Computed values

We ran PBEsol on HSE06 geometries on an interstitial Tc atom ($\mathrm{Tc_{i}}$) in Si (charge 0, spin 1/2, about D2d symmetry, nucleus: Si with 4 Si at 2.33 to 2.39 Å and 1 Tc at 2.45 Å, 2.45 Å from the atom with the most spin, mean of 4 alike) (remark: not a gapped ground state in this method; sensitive to the k-mesh) and found that its net spin on the atom (in its Voronoi cell) is 0.064 electrons.